Calculated properties

r2SCAN + T-matrix and Boltzmann transport gives the Mg_{C} defect in 4H-SiC (space group P6₃mc) (4H polytype, quasi-cubic (k) C site, charge +2, 2 unpaired electrons, Mg relaxed off the site, no free-carrier scattering, 1e20 defects/cm³, averaged over directions) (remark: this method missed its lab check on dopants that give free carriers; the defect's scattering is probably a little low; leaves out scattering by the defect's spin or reorientation; may not be converged in the phonon mesh) a lattice thermal conductivity reduction at 300 K of 63 % and an added lattice thermal resistivity Δ(1/κL) at 300 K of 4.0 m K/kW.